Simulation summary

Crystal & Symmetry & Case & Functional & Result \\
\hline
Gd(NO$_{3}$)$_{3}$ & P2$_{1}$/c, monoclinic & - & r²SCAN+rVV10 & closest N–O contact distance 1.22 Å; closest Gd–O contact distance 2.36 Å \\
ThRhGa & P-62m & - & DFT (r2SCAN) & orbital-resolved DOS at E$_{F}$ for Th 6d (eV⁻¹ per Th atom) 0.60; orbital-resolved DOS at E$_{F}$ for Th 5f (eV⁻¹ per Th atom) 0.26; orbital-resolved DOS at E$_{F}$ for Rh 4d (eV⁻¹ per Rh atom) 0.28; orbital-resolved DOS at E$_{F}$ for Ga 4s (eV⁻¹ per Ga atom) 0.032; orbital-resolved DOS at E$_{F}$ for Ga 4p (eV⁻¹ per Ga atom) 0.48 \\
Sc-Pt-Al compound Sc$_{3}$Pt$_{3}$Al$_{2}$ & P6$_{3}$/mcm, hexagonal & - & DFT (r2SCAN) & ε$_{2}$ at 0.5 eV excluding the intraband (Drude) term 72; ε$_{2}$ at 0.75 eV excluding the intraband (Drude) term 45; ε$_{2}$ at 1 eV excluding the intraband (Drude) term 31; ε$_{2}$ at 1.25 eV excluding the intraband (Drude) term 22; ε$_{2}$ at 1.5 eV excluding the intraband (Drude) term 20; ε$_{2}$ at 2 eV excluding the intraband (Drude) term 15 \\
La$_{4}$GeSbS$_{2}$ & P2/m, monoclinic & Sb-121 Moessbauer spectrometry & r²SCAN+rVV10 & Sb Mössbauer isomer shift with respect to InSb 1.10 mm/s; e²qQ for Sb -1.05 mm/s; Sb-site V$_{zz}$ 2.39 ×10²¹ V/m²; quadrupole asymmetry parameter for antimony 0.80 \\
thallium silver gold sulfide (TlAgAuS$_{2}$) & P2/c, monoclinic & - & hybrid DFT (HSE06) & computed band gap E$_{g}$ 0.00 eV \\
vanadium arsenide (V$_{4}$As$_{3}$) & C2/m, monoclinic & - & DFT (r2SCAN) & elastic constant C$_{11}$ 278 GPa; elastic constant C$_{12}$ 66.0 GPa; elastic constant C$_{13}$ 59.1 GPa; elastic constant C$_{22}$ 162 GPa; elastic constant C$_{23}$ 49.5 GPa; elastic constant C$_{33}$ 210 GPa \\
cesium potassium cadmium hydride (CsKCdH$_{4}$) & Cmcm, orthorhombic & - & DFT (r2SCAN) & hole effective mass along c 0.52 m_e; hole effective mass along [100] 1.4 m_e; hole mass along the b-axis 5.3 m_e \\
Bi$_{2}$CuSbS$_{5}$ & Cmc2$_{1}$, orthorhombic & - & DFT (r2SCAN) & energy spacing of the two uppermost valence bands 0.06 eV \\
K3Ba2NpO6 & C2/m & - & DFT (r2SCAN) & closest Np–O contact distance 2.17 Å; closest Ba–O contact distance 2.68 Å; closest K–O contact distance 2.71 Å \\
Mg-Pd-Au-In compound Mg$_{3}$Pd$_{2}$AuIn$_{3}$ & P$\bar{6}$2m, hexagonal & - & DFT (r2SCAN) & L* (CIELAB colour) 84; a* value 2; b* value 2; C* (CIELAB color) 3 \\
La-Rh-Au-Al compound La$_{2}$RhAu$_{3}$Al$_{4}$ & P$\bar{4}$m2, tetragonal & - & DFT (r2SCAN) & ε$_{2}$ at 3 eV excluding the intraband (Drude) term 7.6; ε$_{2}$ at 5 eV excluding the intraband (Drude) term 7.7 \\
P$_{4}$N$_{4}$F$_{8}$ & P2$_{1}$/c, monoclinic & - & r²SCAN+rVV10 & electron effective mass 0.60 m_e \\